Simulation summary

Calculations on Hf on Al's site next to interstitial H in wurtzite AlN [P63mc] (charge -1, spin 1/2, about C1 symmetry, nucleus: Al with 4 N at 1.87 to 1.92 Å, 2.97 Å from the atom with the most spin) with PBEsol on HSE06 geometries yield a quadrupole coupling eQVzz/h of ²⁷Al of -1.94 MHz and a net spin on the atom (in its Voronoi cell) of 0.103 electrons.
Calculations on Ge on Al's site next to interstitial O in α-Al2O3 [R-3c] (charge 0, spin 1/2, about C1 symmetry, nucleus: Al with 6 O at 1.82 to 2.13 Å, 1.85 Å from the atom with the most spin) with r2SCAN on HSE06 geometries (remark: this charge is never the stable one) yield a quadrupole coupling eQVzz/h of ²⁷Al of -8.75 MHz and a net spin on the atom (in its Voronoi cell) of -0.005 electrons.